{"compound": "CuRuHf2", "space_group": "No. 225", "system": "[110] axis strained uniaxially by -0.8%", "method": "r²SCAN+SOC", "density of electronic states g(E) within roughly 0.2 eV on either side of the Fermi level [states/eV per atom]": 0.651, "average electron speed at the Fermi level [10⁵ m/s]": 3.673, "strain energy per atom [meV/atom]": 0.484, "σ (uniaxial, tension positive) [GPa]": -1.200}
{"compound": "CuRh2Ta", "space_group": "No. 123", "method": "HSE06", "density of electronic states g(E) within roughly 0.2 eV on either side of the Fermi level [states/eV per atom]": 0.125}
{"compound": "inverse Heusler Mn2RuSn", "space_group": "F-43m", "system": "-1.5% biaxial strain in the (111) plane, other dimensions held", "method": "BEEF-vdW", "density of electronic states g(E) within roughly 0.2 eV on either side of the Fermi level [states/eV per atom]": 1.053, "average electron speed at the Fermi level [10⁵ m/s]": 1.966, "near-EF spin polarization [%]": -52.76, "max. atomic spin moment ms [μB]": 3.400}
{"compound": "NiVSb", "space_group": "No. 216", "system": "P = 2.5 GPa", "method": "HSE06", "density of electronic states g(E) within roughly 0.2 eV on either side of the Fermi level [states/eV per atom]": 0.318, "near-EF spin polarization [%]": 76.26, "max. atomic spin moment ms [μB]": 2.283}
{"compound": "ZnAu2Ni", "space_group": "No. 119", "method": "PBEsol", "density of electronic states g(E) within roughly 0.2 eV on either side of the Fermi level [states/eV per atom]": 0.368, "average electron speed at the Fermi level [10⁵ m/s]": 7.193, "unscreened plasma energy averaged over polarisation directions [eV]": 6.035, "in-plane Drude plasma frequency [eV]": 5.210, "intraband plasma frequency ωp (E ∥ c) [eV]": 7.414, "orientationally averaged ρλ figure of merit [10⁻¹⁶ Ω m²]": 10.49}
{"compound": "InZnAuY", "space_group": "No. 216", "method": "r²SCAN+rVV10", "density of electronic states g(E) within roughly 0.2 eV on either side of the Fermi level [states/eV per atom]": 0.296, "average electron speed at the Fermi level [10⁵ m/s]": 10.04}
{"compound": "IrPtLaGe2", "space_group": "No. 119", "method": "LAK", "density of electronic states g(E) within roughly 0.2 eV on either side of the Fermi level [states/eV per atom]": 0.774}
{"compound": "Ir2Zn3", "space_group": "R-3m", "method": "MS-B86bl", "density of electronic states g(E) within roughly 0.2 eV on either side of the Fermi level [states/eV per atom]": 0.898}